Compound; Symmetry; Theory; Remark; Energy relative to the composition-weighted average of PuZn₂ and PuGa₂ in their Fd3̄m forms [meV atom⁻¹]
intermetallic Pu₂Zn₃Ga; R3̄m; TM; doubtful: it includes the strain energy of another functional's geometry; -21.86